First-principles data

Sn3S4Te2 in P3m1, in the unit cell of Zr3S4Te2 by rev-vdW-DF2 => DOS within ~0.2 eV of E_F 0.391 states/eV per atom